Calculated properties

| crystal | case | method | remark | result |
|---|---|---|---|---|
| As dangling-bond defect (two Ga back bonds) in the near-interface region of the Al2O3/GaAs(001) stack with As-terminated GaAs | 0.7 Å into the GaAs from interface 1, the upper As-terminated (001) face of GaAs against Al2O3, total charge 0, reaction: As-H + H′2 → As-H′ + HH′ | r²SCAN | one path at one site in one model; an end point may not be fully relaxed; the path dips below its end; not checked against measurements | energy of reaction (final minus initial state) -0.06 eV |
| Re at an Pd site in a-Pd80Si20 | mean over sites | RPBE on r2SCAN geometries | not checked against measurements; a learned potential made the glass; some hops differ from the host atom's; only 1 site gave a value; sites were chosen for an easy hop of the host's atom | solute–vacancy binding energy for an adjacent Pd vacancy (positive = attraction) -0.30 eV |
| cation-codoped polar orthorhombic HfO2 containing Y (3.12% of cation sites) and V (3.12% of cation sites) | stress-free, one quasi-random Hf30YVO64 cell | HSE06 | not checked against measurements | B_VRH 190 GPa; G_H 103 GPa |
| clean MgO(100) slab | band of the Mg-N stretch of N bonded to two C and Mg (mixed with the skeletal bend at N bonded to two C and Mg; motion of the slab's own bonds; one mode per cell) at the reacting site after the step SiMe3(NMe2) → SiMe3* + NMe2*, 1.4 nm² cell | r2SCAN+rVV10 | not checked against measurements; the product may have lower forms; less sure, as it couples to atoms that were held | IR intensity per cell with the field normal to the surface 39 km/mol |
| rutile (TiO2) | cobalt at the titanium position, net spin 1 μB at charge 0 and 2 μB at charge -1, in a metastable form at charge -1 | HISS | the same atoms are lower as another defect; a lower electronic state was found; depends on the cell's size; such values missed their lab check | E(q = 0, R_eq of q = -1) − E(q = 0, R_eq of q = 0) 1.11 eV; S (q = 0, from the q = -1 geometry) 24; ħΩ (charge 0, 0/-1 configuration coordinate) 41 meV; E(q = -1, R_eq of q = 0) − E(q = -1, R_eq of q = -1) 1.27 eV; S (q = -1, from the q = 0 geometry) 26; ħΩ (charge -1, 0/-1 configuration coordinate) 44 meV |
| amorphous ternary oxide containing indium and gallium in a mole ratio of 1 to 5 | Ga atom (with a share of the trapped electrons; neighbours O at 1.90, 1.91 and 1.95 Å; nearest metal Ga at 2.50 Å; 1.36 Å from the defect) at an O vacancy (charge 0; the missing O was bonded to 3 Ga; nearest metals Ga at 1.4 Å, Ga at 1.8 Å, Ga at 2.2 Å, Ga at 3.4 Å and Ga at 3.4 Å) | r²SCAN | not checked against measurements; a learned potential made the glass; with the core hole its sign may differ | initial-state ΔBE(Ga 1s) vs. the Ga mean in the defect-free film -0.03 eV; initial-state ΔBE(Ga 1s) vs. the same atom without the defect 0.04 eV |
| the aqueous oxidation of the Si-Si bond of SiF3-SiH3 (a cluster model of silicon) by H2O2 with F⁻ | 3 further explicit waters, etchant at 1 mol/L, its parts already together, multistep oxidation | r2SCAN-D4/SMD//B3LYP-D4 | this method missed its lab check; in ωB97M-V/SMD it lies below a neighboring minimum, so is no barrier from that side | Gibbs energy at 25 °C of the 2nd TS (Si–O bond formation, 2 hydrogen transfers) minus that of the separated reactants -1.0 kJ/mol |
| amorphous InGaZnO4 slab bearing 6.9 OH per square nanometer of surface | band of the Si-O stretch of O bonded to Ga and Si (mixed with the Ga-O stretch of O bonded to Ga and Si; one mode per cell) at the reacting site before the step O-H* + O-SiH3* → (O)2SiH2* + H2 (earlier: SiH3(NiPr2) binds at O-H and loses NiPr2 as HNiPr2), 1.2 nm² cell | rev-vdW-DF2 | one small patch, and a learned potential made the glass | d_avg of the bonds involved in the stretching mode 1.639 angstrom |
| beta-Ga2O3 (010) (clean surface) | Cl atom (in Cl3Ti; bonded to Ti) of the adsorbed product of the step TiCl4 → TiCl3* + Cl*, coverage 0.73 per nm² | r2SCAN+rVV10 | the surface is metastable, as it has a lower form; the product may have lower forms | Cl-Ti bond distance 2.18 angstrom; vertical offset Δz from the highest non-H atom of the pre-adsorption surface 3.2 angstrom |
| Pca2_1 Hf0.5Zr0.5O2(111) ferroelectric capacitor with Ir(111) electrodes under short-circuit boundary conditions | 6 cation planes thick, ordered alloy, fcc Ir strained to fit the film, abrupt single-domain model, polarization counted from cubic fluorite, polarized from bottom to top, with one O vacancy just above cation plane 4 from the bottom (by its place in the cubic fluorite), on a site that is threefold in the bulk, one per 45 Å², neutral cell | LDA on r2SCAN+rVV10 geometries | not checked against measurements; includes a local reversal of the film's polarization; the defect may be spread over several sites; includes a change in the film far from the defect; includes a slide or shear of the stack | uncorrected energy cost of creating a vacancy, taking O2 at 0 K as the reference state 4.02 eV |
| m-ZrO2 | pair made of an interstitial hydrogen atom and silicon at the zirconium position, charge 0, spin 1/2, about C1 symmetry, nucleus: O with 1 Si at 1.63 Å and 2 Zr at 2.13 to 2.24 Å, 1.63 Å from the atom with the most spin | HSE06 | this charge is never the stable one | smallest-magnitude principal value of the ¹⁷O hyperfine tensor -36.4 MHz; intermediate-magnitude principal value of the ¹⁷O hyperfine tensor -37.6 MHz; largest-magnitude principal value of the ¹⁷O hyperfine tensor -63.1 MHz; core-polarisation term of the isotropic ¹⁷O HFCC 5.90 MHz |
| gaseous Ge(OH) | name: hydroxogermanium | binary-encounter-Bethe (BEB) theory on G0W0 levels//ωB97X-D3(BJ) | not checked against measurements | electron-impact total ionization cross section (TICS) at 50 eV 5.85 Å²; electron-impact total ionization cross section (TICS) at 70 eV 5.95 Å²; electron-impact total ionization cross section (TICS) at 100 eV 5.64 Å²; electron-impact total ionization cross section (TICS) at 200 eV 4.35 Å²; electron-impact total ionization cross section (TICS) at 500 eV 2.52 Å²; electron-impact total ionization cross section (TICS) at 1000 eV 1.52 Å² |
| the gas-phase oxidative addition RhCl(CO) + PH3 → RhH(PH2)Cl(CO) | - | r2SCAN-D4//ωB97X-D3(BJ) | the same calculation in ωB97M-V missed its lab check on transition metals' reaction enthalpies | ΔH_rxn at 298 K -180.9 kJ/mol |
| surface-fluorinated (-111)-oriented monoclinic HfO2 (fluorine areal density 18.3 nm⁻²) | surface F atom (bonded to Hf; 0.5 Å below the adsorbate-free surface's top heavy atom) beside intact adsorbed HNMe2, coverage 0.76 per nm² | r2SCAN ΔSCF on r2SCAN+rVV10 geometries | its lab check passed, but had no case like this; the surface is metastable, as it has a lower form; a bond of the surface opens | F 1s core ionization energy (relative to the vacuum level of the surface with no adsorbate, calibrated using one experimental peak) 691.15 eV |
| H2O2* → 2 OH* step on Ir(111) bearing an adlayer of 7.8 CO/nm² | 1.03 nm² cell | optB88-vdW//rev-vdW-DF2 | the same calculation in rev-vdW-DF2 missed its lab check on clean surfaces' barriers; the layer rearranges into a higher form than its reference, and a lower one may exist | forward barrier E_a,fwd, referenced to the adsorbed reactant 0.09 eV; reverse activation barrier from the separately adsorbed products 2.25 eV |
| bare CoSi2(111), ending in a Si-Co-Si trilayer | ordered monolayer of the phosphonic acid C8H19O3P (R-PO(OH)2 → RPO3H* + ½ H2, R = octyl) | optB88-vdW on rev-vdW-DF2 geometries | not checked against measurements; a small difference, which magnifies errors; at one density or more, a packing that reacted further is lower, so the layer may not last; at one density or more, a proton has passed between the heads, so the equation gives their average form; at one density or more, includes a rearrangement of the surface | ΔE per added molecule (3.28 → 4.10 molecules/nm², ΔE < 0 favorable) -3.2 eV |